Simulation summary

Task: estimate the harmonic transition-state theory on r2SCAN+rVV10//rev-vdW-DF2 result for the reaction HCHO* → HCO* + H* on Ru(0001) precovered with 0.6 cymene per nm² (1.59 nm² cell, cymene: p-cymene) (remark: the same calculation in rev-vdW-DF2 missed its lab check on clean surfaces' barriers; an adsorbed state may be short-lived).
Answer: log10 of the backward rate constant in s⁻¹ (300 °C, per site at unit coverages) 8.7

Q: What does harmonic transition-state theory on rev-vdW-DF2 give for SiH3CH3* → SiH2CH3* + H* on Cl-precovered, Si-terminated tetragonal WSi2(112) (8.0 Cl/nm²) (surface cell area 1.24 nm²) (remark: this method missed its lab check on clean surfaces' barriers; the surface itself rearranges; the layer rearranges into a higher form than its reference, and a lower one may exist; the layer rearranges into a lower form than its reference; the layer has a lower arrangement that the search missed; counts from the reactant's rearranged layer; the top may be too high, as its layer is in a higher form than the reactant's; may include a further rebuilding of the surface)?
A: The log10 of the backward rate constant in s⁻¹ (300 °C, per site at unit coverages) is -1.0.

Task: estimate the harmonic transition-state theory on optB88-vdW//rev-vdW-DF2 result for N2H4* + I* → NH2NH* + HI* on Cu(111) (remark: the same calculation in rev-vdW-DF2 missed its lab check on barriers; the path's real top is probably higher; only an estimate, as no saddle converged).
Answer: log10 of the backward rate constant in s⁻¹ (300 °C, per site at unit coverages) 12.3

Q: What does harmonic transition-state theory on rev-vdW-DF2 give for the reaction Rh(cod)(Cp)* + O* → Rh(cyclo[CCHCHCHCH])(cod)* + OH* on Rh(100) (cod: 1,5-cyclooctadiene) (remark: this method missed its lab check on barriers; an adsorbate's ring lies on the surface, and has nearly left its metal)?
A: The log10 of the backward rate constant in s⁻¹ (300 °C, per site at unit coverages) is -13.9.

Q: What does harmonic transition-state theory on r2SCAN+rVV10//rev-vdW-DF2 give for the surface reaction CH3CH2I_ads → C2H5_ads + I_ads on Mo(110) with 8.9 × 10¹⁴ cm⁻² of preadsorbed Cl (surface cell area 1.12 nm²) (remark: the same calculation in rev-vdW-DF2 missed its lab check on clean surfaces' barriers; the layer rearranges into a higher form than its reference, and a lower one may exist; the barrier may be too high, as the path starts above the reactants' lowest state; the saddle is mainly another motion than the bond's breaking)?
A: The log10 of the backward rate constant in s⁻¹ (300 °C, per site at unit coverages) is 3.9.

Task: estimate the harmonic transition-state theory on r2SCAN+rVV10//rev-vdW-DF2 result for the reaction Mo(NH3)I3* → MoI3* + NH3* on Mo/N-terminated β-Mo2N(001) (remark: the same calculation in rev-vdW-DF2 missed its lab check on barriers; the program warned about an electronic state; may include the slab's own magnetism; no saddle, as the path falls straight to the products; further bonds break past the saddle).
Answer: log10 of the backward rate constant in s⁻¹ (300 °C, per site at unit coverages) 11.2

Task: estimate the harmonic transition-state theory on rev-vdW-DF2 result for Al(CH3)3(ads) → Al(CH3)2(ads) + CH3(ads) on the Al-terminated (100) surface of RuAl at a CO precoverage of 11.2 nm⁻² (surface cell area 1.07 nm²) (remark: this method missed its lab check on clean surfaces' barriers; the layer rearranges into a higher form than its reference, and a lower one may exist; an adsorbed state may be short-lived; the surface itself rearranges; the path may rise further; only an estimate, as no saddle converged).
Answer: log10 of the backward rate constant in s⁻¹ (300 °C, per site at unit coverages) -7.7

Q: What does harmonic transition-state theory on r2SCAN+rVV10//rev-vdW-DF2 give for the reaction SiH3Cl* → SiH3* + Cl* on Ru/Si-terminated CsCl-type RuSi(110) precovered with 12.3 F per nm² (0.97 nm² cell) (remark: the same calculation in rev-vdW-DF2 missed its lab check on clean surfaces' barriers; the surface itself rearranges; the layer rearranges into a lower form than its reference; the layer has a lower arrangement that the search missed; the barrier may be far too high, as the path may not begin at the reactant's lowest pose; counts from the reactant's rearranged layer; the top may be too high, as its layer is in a higher form than the reactant's; may include a further rebuilding of the surface; only an estimate, as no saddle converged)?
A: The log10 of the backward rate constant in s⁻¹ (300 °C, per site at unit coverages) is -0.9.

Task: estimate the harmonic transition-state theory on rev-vdW-DF2 result for the dissociation of adsorbed NH3 into adsorbed NH2 and H on NH-precovered Al/Ni-terminated NiAl(110) (6.4 NH/nm²) (surface cell area 0.94 nm²) (remark: this method missed its lab check on clean surfaces' barriers).
Answer: log10 of the backward rate constant in s⁻¹ (300 °C, per site at unit coverages) 3.8 and log10 of the reaction probability per collision from the gas (300 °C, if the layer doesn't block it) -4.9

Q: What does harmonic transition-state theory on RPBE//rev-vdW-DF2 give for the reaction TiCpCl3* + SiI3* → TiCpCl2* + SiClI3* on Si/Ti-terminated Ti5Si3(0001) (remark: the program warned about an electronic state; an adsorbate's ring lies on the surface, and has nearly left its metal; an adsorbed state has a lower form, perhaps behind a barrier; a pose with a barely broken bond is lower; the path may rise further; a much lower path may exist; only an estimate, as no saddle converged; further bonds break past the saddle)?
A: The log10 of the backward rate constant in s⁻¹ (300 °C, per site at unit coverages) is 5.5.

Task: estimate the harmonic transition-state theory on RPBE//rev-vdW-DF2 result for the surface reaction SiH2F2* → SiH2F* + F* over ZrSi2(021), Si-terminated, axes c < a < b (remark: DFT didn't follow the whole path).
Answer: log10 of the backward rate constant in s⁻¹ (300 °C, per site at unit coverages) 1.2 and log10 of the reaction probability per collision from the gas (300 °C) -11.0

Q: What does harmonic transition-state theory on RPBE//rev-vdW-DF2 give for the reaction HCOOH* → HCOO* + H* on Ir(111) precovered with 1.9 (MeCp) per nm² (1.61 nm² cell)?
A: The log10 of the backward rate constant in s⁻¹ (300 °C, per site at unit coverages) is 9.0.

Task: estimate the harmonic transition-state theory on RPBE//rev-vdW-DF2 result for the CH2CHCH* → CHCHCH* + H* step on Ni-terminated δ-Ni2Si(100), indexed with b < a < c, at an Si precoverage of 15.3 nm⁻² (surface cell area 1.05 nm²).
Answer: log10 of the backward rate constant in s⁻¹ (300 °C, per site at unit coverages) 3.0

Q: What does harmonic transition-state theory on r2SCAN+rVV10//rev-vdW-DF2 give for the Ti(CH3)–Cl bond-breaking step Ti(CH3)Cl* → Ti(CH3)* + Cl* on Al-terminated Al3Ti(110) with 5.7 Al(CH3) nm⁻² preadsorbed (surface cell area 1.4 nm²) (remark: the same calculation in rev-vdW-DF2 missed its lab check on clean surfaces' barriers; an adsorbed state may be short-lived; the layer has a lower arrangement that the search missed; the barrier may be too high, as the path starts above the reactants' lowest state; the layer rearranges into a higher form than its reference, and a lower one may exist; the search may have missed a lower arrangement of the layer)?
A: The log10 of the backward rate constant in s⁻¹ (300 °C, per site at unit coverages) is 6.8.

Q: What does harmonic transition-state theory on rev-vdW-DF2 give for the reaction Ta(NH3)Cp(CO)2* → TaCp(CO)2* + NH3* on N-terminated ε-TaN(10-11) (remark: this method missed its lab check on barriers; a pose with a barely broken bond is lower; further bonds break past the saddle)?
A: The log10 of the backward rate constant in s⁻¹ (300 °C, per site at unit coverages) is 0.9.

Q: What does harmonic transition-state theory on optB88-vdW//rev-vdW-DF2 give for SiH2(CH3)2(a) → SiH2CH3(a) + CH3(a) on the platinum (111) surface (remark: the same calculation in rev-vdW-DF2 missed its lab check on barriers; the path may rise further; it probably has a faster way to split; only an estimate, as no saddle converged; a reactant or product has no intact minimum; further bonds break past the saddle)?
A: The log10 of the backward rate constant in s⁻¹ (300 °C, per site at unit coverages) is 1.4.